## RbZnRhF₆ in Imma, no. 74
DFT (r2SCAN) results
formation energy: -2.39 eV atom⁻¹

## NaPtO₃ in R-3, no. 148
DFT (r2SCAN) results
formation energy: -0.95 eV atom⁻¹

## C12H12B2F4N4O in P21
r2SCAN+rVV10 results
formation energy: -0.61 eV atom⁻¹

## Rb₂B₁₀O₁₄(OH)₄·H₂O in P-1, no. 2
DFT (r2SCAN) results
formation energy: -2.23 eV atom⁻¹

## GdGa₆ in P4/nbm, no. 125
DFT (r2SCAN) results
formation energy: -0.34 eV atom⁻¹

## KCu₄(PO₄)₃ in P-1, no. 2
r2SCAN+U results
formation energy: -1.89 eV atom⁻¹

## Sr₆Mn₂RuO₁₂ in C2/m, no. 12
r2SCAN+U results
formation energy: -2.66 eV atom⁻¹

## CsZn₂Br₅ in P2₁/m, no. 11
r2SCAN+rVV10 results
formation energy: -1.26 eV atom⁻¹

## Cs2LaCu3F12 in R-3m
DFT (r2SCAN) results
formation energy: -2.69 eV atom⁻¹

## Ba3NiSn4 in Pmmn
DFT (r2SCAN) results
formation energy: -0.57 eV atom⁻¹

## Y₄Ga₃Sn in Pmm2, no. 25
DFT (r2SCAN) results
formation energy: -0.79 eV atom⁻¹

## LiGdRhSb in F-43m, no. 216
DFT (r2SCAN) results
formation energy: -0.89 eV atom⁻¹